{"formula": "BaCaHgF6", "sg": "Imm2, No. 44", "xc": "SevenNet-l3i5 (machine-learned potential)", "shear modulus (Hill average) [GPa]": 17.18, "Young's modulus (Hill average) [GPa]": 48.13, "Poisson's ratio (Hill average)": 0.401, "longitudinal speed of sound in a polycrystal [km/s]": 4.331, "transverse speed of sound in a polycrystal [km/s]": 1.762, "elastic Debye temperature [K]": 233.8}